{"compound": "α-cristobalite SiO₂(101) surface with 4.9 Si-CH₃ groups per nm²", "system": "surface Si atom (bonded to 4 O; 2.8 Å below the surface's top heavy atom; one of 4 alike)", "method": "r2SCAN+rVV10", "shortest Si-O bond distance [Å]": 1.61, "Si-O bond length (max) [Å]": 1.62}